Calculations on a self-trapped electron in γ-Sr2GeSe4 with r²SCAN+rVV10 yield a polaron binding energy of 0.05 eV, an energy level below the conduction band minimum of 0.72 eV, a lattice distortion energy of 0.67 eV and a barrier height for site-to-site hopping of 0.05 eV.
Calculations on a self-trapped electron in orthorhombic Ca2Ge with r²SCAN (remark: no self-trapped carrier was found) yield a polaron binding energy of 0.00 eV.
Calculations on a self-trapped electron in ordered CdSe0.25S0.75 (space group R3m, rhombohedral) with r²SCAN+rVV10 (remark: no self-trapped carrier was found) yield a polaron binding energy of 0.00 eV.
Calculations on a self-trapped electron in orthorhombic CaSnO3 with r²SCAN (remark: no self-trapped carrier was found) yield a polaron binding energy of 0.00 eV.
Calculations on a self-trapped hole in AsS (space group Pbcn, orthorhombic) with r²SCAN+rVV10 (remark: no self-trapped carrier was found) yield a polaron binding energy of 0.00 eV.
Calculations on a self-trapped electron in B6O (space group R-3m) with r²SCAN (remark: no self-trapped carrier was found) yield a polaron binding energy of 0.00 eV.
Calculations on a self-trapped hole in alpha-NaFeO2-type SrHfN2 with r²SCAN (remark: no self-trapped carrier was found) yield a polaron binding energy of 0.00 eV.
With r²SCAN, we obtain for a self-trapped hole in Na5Nd4Si4O16F (space group I-4, tetragonal) a polaron binding energy of 1.01 eV, a height of the level above the top of the valence band of 2.61 eV, a lattice distortion energy of 1.60 eV and a barrier height for site-to-site hopping of 0.06 eV.
Calculations on a self-trapped hole in aragonite CaCO3 (space group Pnma, orthorhombic) with r²SCAN yield a polaron binding energy of 0.82 eV, a height of the level above the top of the valence band of 2.12 eV, a lattice distortion energy of 1.30 eV and a barrier height for site-to-site hopping of 0.17 eV.
Calculations on a self-trapped electron in rock-salt SrTe (space group Fm-3m, cubic) with r²SCAN+rVV10 (remark: no self-trapped carrier was found) yield a polaron binding energy of 0.00 eV.
Calculations on a self-trapped hole in Ga2TeSe4 (space group I4/m) with r²SCAN+rVV10 (remark: no self-trapped carrier was found) yield a polaron binding energy of 0.00 eV.
With r²SCAN, we obtain for a self-trapped hole in stetindite (CeSiO4) a polaron binding energy of 0.19 eV, a height of the level above the top of the valence band of 0.70 eV and a lattice distortion energy of 0.51 eV.
Calculations on a self-trapped hole in Tl3VSe4 (space group I-43m, cubic) with r²SCAN+rVV10 (remark: no self-trapped carrier was found) yield a polaron binding energy of 0.00 eV.
Calculations on a self-trapped hole in 2H-SnS2 (space group P-3m1, trigonal) with r²SCAN+rVV10 (remark: no self-trapped carrier was found) yield a polaron binding energy of 0.00 eV.
With r²SCAN, we obtain for a self-trapped hole in ordered Ga0.5Al0.5N (space group I-42d, tetragonal) (remark: no self-trapped carrier was found) a polaron binding energy of 0.00 eV.
Calculations on a self-trapped hole in MgCrO4 (space group Cmcm, orthorhombic) with r²SCAN yield a polaron binding energy of 0.25 eV, a height of the level above the top of the valence band of 0.78 eV, a lattice distortion energy of 0.53 eV and a barrier height for site-to-site hopping of 0.12 eV.
With r²SCAN, we obtain for a self-trapped hole in Ba3In2O6 (space group I4/mmm, tetragonal) a polaron binding energy of 0.18 eV, a height of the level above the top of the valence band of 0.84 eV and a lattice distortion energy of 0.66 eV.
With r²SCAN, we obtain for a self-trapped electron in orthorhombic SrSnO3 (space group Pnma, orthorhombic) (remark: no self-trapped carrier was found) a polaron binding energy of 0.00 eV.
With r²SCAN, we obtain for a self-trapped electron in V2Te2O9 (space group P21/c, monoclinic) a polaron binding energy of 0.60 eV, an energy level below the conduction band minimum of 1.32 eV, a lattice distortion energy of 0.72 eV and a barrier height for site-to-site hopping of 0.25 eV.
Calculations on a self-trapped electron in CaHAsO4·H2O (space group Pbcn) with r²SCAN+rVV10 yield a polaron binding energy of 1.30 eV, an energy level below the conduction band minimum of 4.06 eV, a lattice distortion energy of 2.76 eV and a barrier height for site-to-site hopping of 1.30 eV.
Calculations on a self-trapped hole in TiSnO4 (space group I41md, tetragonal) with r²SCAN yield a polaron binding energy of 0.21 eV, a height of the level above the top of the valence band of 1.16 eV, a lattice distortion energy of 0.95 eV and a barrier height for site-to-site hopping of 0.15 eV.
With r²SCAN, we obtain for a self-trapped hole in c-Zr3N4 (space group I-43d, cubic) (remark: no self-trapped carrier was found) a polaron binding energy of 0.00 eV.
With r²SCAN+rVV10, we obtain for a self-trapped hole in BaP4Te2 (space group Pnma, orthorhombic) (remark: no self-trapped carrier was found) a polaron binding energy of 0.00 eV.
With r²SCAN, we obtain for a self-trapped electron in Li3NbO4 (space group P2/c, monoclinic) a polaron binding energy of 0.81 eV, an energy level below the conduction band minimum of 2.11 eV, a lattice distortion energy of 1.30 eV and a barrier height for site-to-site hopping of 0.16 eV.
With r²SCAN, we obtain for a self-trapped hole in MgZnSeS (space group R3m, rhombohedral) (remark: no self-trapped carrier was found) a polaron binding energy of 0.00 eV.
With r²SCAN, we obtain for a self-trapped electron in La6WO12 (space group R-3) a polaron binding energy of 0.84 eV, an energy level below the conduction band minimum of 1.84 eV and a lattice distortion energy of 1.00 eV.
With r²SCAN, we obtain for a self-trapped hole in Hf2(CN2)N2 (space group P-3m1) (remark: no self-trapped carrier was found) a polaron binding energy of 0.00 eV.
Calculations on a self-trapped hole in CuMgInTe3 (space group Cm) with r²SCAN+rVV10 (remark: no self-trapped carrier was found) yield a polaron binding energy of 0.00 eV.
With r²SCAN, we obtain for a self-trapped hole in Cu3PSe4 (space group Pmn21) (remark: no self-trapped carrier was found) a polaron binding energy of 0.00 eV.
With r²SCAN, we obtain for a self-trapped electron in SrCa2O3 (space group P-3m1, trigonal) (remark: no self-trapped carrier was found) a polaron binding energy of 0.00 eV.
Calculations on a self-trapped electron in V2O5 (space group Cc) with r²SCAN yield a polaron binding energy of 0.19 eV, an energy level below the conduction band minimum of 0.72 eV and a lattice distortion energy of 0.53 eV.
Calculations on a self-trapped electron in Mg2Al2Se5 (space group P-3m1, trigonal) with r²SCAN+rVV10 (remark: no self-trapped carrier was found) yield a polaron binding energy of 0.00 eV.